DFT results

Formula, Space group, Functional, Calculated Eg^dir [eV], Calculated band gap with SOC [eV]
C9H14O3, "P-1, no. 2", hybrid DFT (HSE06), 4.62, 4.58
Lu2PbAt2, P-3m1, r2SCAN+rVV10, 0.92, 0.00